Calculated properties

NiNa2RbF6 [P-1] by r2SCAN+U (remark: the magnetic order is undecided) → maximum on-site magnetic moment 0.91 μ_B, magnetic polarization J 0.09 T, FM stabilisation energy against the most favourable competing order 0.0 meV per magnetic atom
Eu3Li4GeAs2 [R-3m] by r2SCAN+rVV10 → shear modulus of elasticity 31.1 GPa, Young's modulus E 74 GPa
FeRb2O3 [Cmcm] by DFT-r2SCAN → computed band gap 0.73 eV
hexagonal CrAgCs2Cl6 by r2SCAN+U → density ρ 3.78 g/cm³, signed distance to the hull of all other phases (positive above) -11 meV/atom
AgBaO2Cl [Cmcm] by r2SCAN+rVV10 → density ρ 4.96 g/cm³, E_coh 4.12 eV per atom
Sc4Hf3O12 [P-1] by DFT-r2SCAN → E_f -3.81 eV per atom
CaLi4As2 [P6_3/mmc] by DFT-HSE06 → computed minimum direct band gap 1.95 eV
PaRa2TlO6 [C2/m] by DFT-r2SCAN → magnetic moment 0.00 Bohr magnetons per atom
MoBO3 [R-3c] by r2SCAN+U → E_f -2.38 eV per atom
Mn3Ni2PtSb3 [P3m1] by DFT-r2SCAN → E_f -0.45 eV per atom
ThFe2B2 [Fddd] by DFT-r2SCAN → volume 12.7 Å³ per atom
MnSiP2 (manganese silicon diphosphide) [I-42d] by r2SCAN+rVV10 → maximal altermagnetic spin-splitting energy 0.27 eV, mean altermagnetic spin-splitting energy ⟨ΔE⟩ 0.042 eV, stabilization energy of the best altermagnetic state over the best non-altermagnetic state 37.3 meV per magnetic atom
TcCoDy2O6 [P2_1/c] by DFT-HSE06 → E_f -2.63 eV per atom
Bi2RbBrF6 [P-3m1] by DFT-r2SCAN → optical dielectric constant calculated with r2SCAN 3.38
MgK2SbI [P6_3/mmc] by optB86b-vdW → E_f -0.92 eV per atom
Mn2CsSb2 [I4/mmm] by DFT-PBE → maximum on-site magnetic moment 3.60 μ_B, magnetic polarization J 0.00 T, Fermi-level spin polarization magnitude 0.0 %, FM stabilisation energy against the most favourable competing order -178 meV per magnetic atom
LuCl2F [P6_3/mmc] by r2SCAN+rVV10 → volume 20.4 Å³ per atom
TlInSe2 (thallium indium selenide) [I-4m2], treated as non-magnetic by r2SCAN+rVV10 → density ρ 6.91 g/cm³, E_coh 3.23 eV per atom; vs experiment: TlInSe2 (tetragonal, I4/mcm): density 7.18 g/cm³ (single crystal, 293 K)
LiNbRhGa [F-43m] by DFT-r2SCAN → magnetic moment 0.00 Bohr magnetons per atom
CuCaOF [P4/nmm] by DFT-HSE06 → computed minimum direct band gap 1.54 eV
Pd(NO3)2 (palladium dinitrate) [P2_1/c] by r2SCAN+rVV10 → E_f -0.35 eV per atom; vs experiment: Pd(NO3)2 (phase not stated): formation enthalpy -272 kJ/mol (298 K, anhydrous)
GaLaSi [I4_1md] by the RPA on formation and cohesion (on PBEsol's orbitals) → RPA formation energy -0.77 eV per atom
YBeB3 [P4/mbm] by DFT-r2SCAN → volume 11.4 Å³ per atom
FeSbOF6 [Cc] by r2SCAN+U → maximum on-site magnetic moment 4.04 μ_B, magnetic polarization J 0.00 T, FM stabilisation energy against the most favourable competing order -5 meV per magnetic atom
K2NaSb [P4/nmm] by r2SCAN+rVV10 → volume 32.5 Å³ per atom
FeCoF8 [P-1] by r2SCAN+U → volume 12.4 Å³ per atom
Rb2C2O4 (dirubidium oxalate) [Pbam] by DFT-HSE06 → magnetic moment 0.00 Bohr magnetons per atom
Zr3Ta5V16 [P3m1] by DFT-r2SCAN → shear modulus of elasticity 19 GPa, Young's modulus E 54 GPa
AlGa4As5 [R3m] by DFT-r2SCAN → E_f -0.49 eV per atom
Ir3Fe [P6_3/mmc] by DFT-r2SCAN → magnetic moment 0.00 Bohr magnetons per atom
Cs2NiC2O6 [C2/m] by DFT-PBE → E_f -1.53 eV per atom
BaTiSe3 (barium titanium selenide) [Pnma] by DFT-r2SCAN → E_f -1.73 eV per atom